DFT-r2SCAN predicts that Ga5P3Te2S (Pmm2, orthorhombic) (temp. 600 K) has a phonon thermal conductivity (κph) of 5.6 W/(m·K), a κ_lat without phonon-isotope scattering of 5.8 W/(m·K), a κL at 100 nm grain size of 3.3 W/(m·K), a lattice thermal diffusivity αL of 3.3 mm²/s, a constant-volume heat capacity of 1.71 MJ/(m³ K) and a mode-heat-capacity-weighted average anharmonic linewidth as a percentage of frequency of 1.8.
r2SCAN+rVV10 predicts that CuGa2AsTe2 (I-4m2, tetragonal) has a S11 + S12 at 0 K of 11.2 1/TPa, an elastic compliance constant s13 at T = 0 K of -5.81 1/TPa and an elastic compliance constant s33 at T = 0 K of 16.9 1/TPa.
DFT-r2SCAN predicts that LaCr4Se8 (R-3m, rhombohedral) (temp. 300 K) has a median group speed of heat-carrying modes in the direction of poorest heat conduction of 1.3 km/s and a median τ of heat-carrying phonons along the direction of lowest κ of 22 ps.
DFT-r2SCAN gives Ti2Pd3 (Cmcm, orthorhombic) a F_vib including zero-point energy at 50 K of 28 meV per atom, a F_vib including zero-point energy at 100 K of 24 meV per atom, a F_vib including zero-point energy at 200 K of 3 meV per atom, a F_vib including zero-point energy at 298 K of -28 meV per atom, a F_vib including zero-point energy at 600 K of -168 meV per atom and a F_vib including zero-point energy at 1000 K of -414 meV per atom.
r2SCAN+rVV10 gives wurtzite magnesium telluride (P6_3mc, hexagonal) a u_rms,∥c(Mg, 298 K) of 0.145 Å, a r.m.s. amplitude of thermal vibration of Mg transverse to the c-axis at T = 298 K of 0.142 Å, a u_rms,∥c(Te, 298 K) of 0.131 Å and a r.m.s. amplitude of thermal vibration of Te transverse to the c-axis at T = 298 K of 0.131 Å.
r2SCAN and r2SCAN+rVV10 gives Sr2AlSbTe5 (Cmc2_1, orthorhombic) a maximum polar-mode LO frequency ωLO of 354 cm-1.
DFT-r2SCAN predicts that MoO3 (P63/m) (at 300 K) has a 50% quantile of the κL-weighted phonon frequency distribution for a 100 nm grain size of 82 cm-1 and a 90% quantile of the κL-weighted phonon frequency distribution for a 100 nm grain size of 555 cm-1.
r2SCAN + spin-orbit coupling predicts that conduction electrons in spinel magnesium scandium selenide has a S at carrier concentration 1e+18 cm⁻³ and T = 600 K of -532 uV/K, a S at carrier concentration 1e+19 cm⁻³ and T = 600 K of -338 uV/K, a S at carrier concentration 1e+20 cm⁻³ and T = 600 K of -178 uV/K and a S at carrier concentration 1e+21 cm⁻³ and T = 600 K of -91 uV/K.
r2SCAN+rVV10 gives xenon tetrafluoride (P2_1/c, monoclinic) (remark: without LO-TO splitting) a top zone-centre optical mode of 550 cm-1.
r2SCAN + spin-orbit coupling gives holes in tellurium dioxide (P-1, triclinic) a S at carrier concentration 1e+18 cm⁻³ and T = 900 K of 786 uV/K, a S at carrier concentration 1e+19 cm⁻³ and T = 900 K of 587 uV/K, a S at carrier concentration 1e+20 cm⁻³ and T = 900 K of 388 uV/K and a S at carrier concentration 1e+21 cm⁻³ and T = 900 K of 186 uV/K.
r2SCAN+rVV10 and HSE06 predicts that 1T-Gd2CCl2 (P-3m1) has a centre of the most intense infrared absorption band of 261 cm-1, a highest infrared intensity among the vibrational modes of 4193 km/mol, a combined IR intensity of all vibrational modes of 6903 km/mol and a maximum polar-mode LO frequency ωLO of 540 cm-1.
r2SCAN + spin-orbit coupling predicts that Ca3TeS2 (P-3m1, trigonal) has a S_undoped(900 K) with DOS scattering of -67 uV/K.
PBEsol+U gives perovskite GdTiO3 a maximum polar-mode LO frequency ωLO of 649 cm-1.
r2SCAN+rVV10 gives copper tungsten selenide (I-42m, tetragonal) (temp. 300 K) a phonon frequency at which cumulative κ_lat reaches 50% of the total of 41 cm-1 and a phonon frequency at which cumulative κ_lat reaches 90% of the total of 83 cm-1.
DFT-r2SCAN gives NdRhSi3 (I4mm, tetragonal) a ħΩ_p of 4.4 eV, a ⟨v_F²⟩^(1/2) of 0.63 ×10⁶ m/s, a DOS at EF summed over both spin channels of 0.32 per eV per atom, an electron-phonon interaction constant λel-ph of 0.51, a transport e-ph coupling strength (λtr) of 0.50 and a phonon energy ħω where cumulative λtr(ω) reaches λtr/2 of 17 meV.
r2SCAN+rVV10 gives platinum diselenide (R-3m, rhombohedral) a u_rms,∥c(Pt, 298 K) of 0.129 Å, a r.m.s. amplitude of thermal vibration of Pt transverse to the c-axis at T = 298 K of 0.070 Å, a u_rms,∥c(Se, 298 K) of 0.128 Å and a r.m.s. amplitude of thermal vibration of Se transverse to the c-axis at T = 298 K of 0.086 Å.
r2SCAN+rVV10 and r2SCAN gives Cs5Nb2S4Cl9 (Immm, orthorhombic) a centre of the most intense infrared absorption band of 261 cm-1, a highest infrared intensity among the vibrational modes of 249 km/mol, a combined IR intensity of all vibrational modes of 1773 km/mol and a maximum polar-mode LO frequency ωLO of 592 cm-1.
r2SCAN + spin-orbit coupling gives BaLaAuTe3 (Cmcm, orthorhombic) (remark: The undoped crystal's own electrons and holes change the coefficient by 10 μV/K or more up to 10¹⁸ per cm³ at 900 K, and the second set's often at heavier doping and lower temperature too. Those values hang on the gap, and on giving electrons and holes the same relaxation time. r2SCAN usually makes a gap too narrow. HSE06 gives these bands a gap of 1.17 eV) a S_undoped(600 K) with DOS scattering of 471 uV/K and a S_undoped(900 K) with DOS scattering of 224 uV/K.
DFT-r2SCAN gives TeSO4 (Cc, monoclinic) a dominant Raman mode frequency of 78 cm-1, a percentage contribution of the strongest mode to the total integrated Raman intensity of 22, a Raman scattering efficiency of the most intense mode of 590 ×10⁻⁹ per cm per sr, a sum of the scattering efficiencies of all Raman lines of 2700 ×10⁻⁹ per cm per sr and a directionally averaged high-frequency permittivity of 3.96.
DFT-r2SCAN predicts that Ga-1212 (Sr2YCu2GaO7) has a magnetic moment of 0.0 μ_B/atom.
r2SCAN+rVV10 and r2SCAN predicts that SnP2Se6 (R3, rhombohedral) has an αe of 0.489, a conduction-band polaron binding energy of 10 meV, an electron polaron effective mass of 0.27 m_0, a hole Fröhlich coupling constant of 0.982, a polaron binding energy Ep (holes) of 20 meV and an effective mass of the hole polaron of 1.1 m_0.
DFT-r2SCAN gives GaOF (P4_12_12, tetragonal) a volume of 11 Å³/atom.
DFT-r2SCAN gives Sc3Cu3GeSi2 (P-62m) a ħΩ_p of 2.2 eV, a ⟨v_F²⟩^(1/2) of 0.42 ×10⁶ m/s, a logarithmic average phonon frequency ω_log of 22 meV, a coupling-weighted RMS phonon energy of 27 meV, an Eliashberg function moment 2∫ω α²F(ω) dω of 88 meV² and a phonon energy at which the cumulative electron-phonon coupling λ(ω) reaches half its total of 24 meV.
r2SCAN+rVV10 and r2SCAN gives BaSr2S3 (P-3m1, trigonal) a centre of the most intense infrared absorption band of 175 cm-1, a highest infrared intensity among the vibrational modes of 1114 km/mol, a combined IR intensity of all vibrational modes of 2137 km/mol and a maximum polar-mode LO frequency ωLO of 281 cm-1.